DFT results

## PaNb3O6 in R-3
DFT-r2SCAN results
average volume per atom: 15.0 Å³/atom

## Al<sub>4</sub>GaSb<sub>5</sub> in R3m, no. 160
r²SCAN+rVV10 results
magnetic moment: 0.00 μB per atom